First-principles data

Task: estimate the r²SCAN result for K2Ba2NpO6 (space group C2/m, monoclinic).
Answer: E(VB) − E(VB−1) in the spin channel of the valence-band maximum 0.86 eV and magnitude of the VBM offset between spin channels 0.82 eV

Task: estimate the r²SCAN result for Mg2Al3MoS8 (space group R-3m).
Answer: E(VB) − E(VB−1) in the spin channel of the valence-band maximum 0.00 eV

Task: estimate the r²SCAN result for CeMnAsO (space group P4/nmm).
Answer: E(VB) − E(VB−1) in the spin channel of the valence-band maximum 0.75 eV

Q: What does r²SCAN+U+rVV10 give for NaCdMnCl5 (space group C2/c)?
A: The E(VB) − E(VB−1) in the spin channel of the valence-band maximum is 0.00 eV.

Q: What does r²SCAN+U give for CrB2O4 (space group C2/c, monoclinic)?
A: The E(VB) − E(VB−1) in the spin channel of the valence-band maximum is 0.96 eV.

Task: estimate the r²SCAN+rVV10 result for Sr3CaBi2 (space group Ibam).
Answer: E(VB) − E(VB−1) in the spin channel of the valence-band maximum 0.33 eV

Q: What does r²SCAN give for RbAg2F4 (space group C2/c, monoclinic)?
A: The E(VB) − E(VB−1) in the spin channel of the valence-band maximum is 0.00 eV.

Task: estimate the r²SCAN+U+rVV10 result for Cs2TlVI6 (space group C2/m, monoclinic).
Answer: E(VB) − E(VB−1) in the spin channel of the valence-band maximum 0.00 eV

Task: estimate the r²SCAN result for TlPd2F5 (space group Imma, orthorhombic).
Answer: E(VB) − E(VB−1) in the spin channel of the valence-band maximum 0.62 eV

Q: What does r²SCAN give for Na3Cu(CO3)(PO4) (space group P21/m)?
A: The E(VB) − E(VB−1) in the spin channel of the valence-band maximum is 0.03 eV.

Q: What does r²SCAN give for LiO2 (space group Pbca)?
A: The E(VB) − E(VB−1) in the spin channel of the valence-band maximum is 0.42 eV.

Task: estimate the r²SCAN+U+rVV10 result for Cs2KCrCl6 (space group Fm-3m, cubic).
Answer: E(VB) − E(VB−1) in the spin channel of the valence-band maximum 0.00 eV

Task: estimate the r²SCAN result for Na2AgPdO4 (space group P2/m).
Answer: E(VB) − E(VB−1) in the spin channel of the valence-band maximum 0.01 eV

Q: What does r²SCAN+U give for FrCoO2 (space group Cmcm, orthorhombic)?
A: The E(VB) − E(VB−1) in the spin channel of the valence-band maximum is 0.62 eV.

Q: What does r²SCAN+U give for MnPd3O6 (space group Cmmm, orthorhombic)?
A: The E(VB) − E(VB−1) in the spin channel of the valence-band maximum is 0.12 eV.

Q: What does r²SCAN+U give for PdVF6 (space group P-1, triclinic)?
A: The E(VB) − E(VB−1) in the spin channel of the valence-band maximum is 0.40 eV.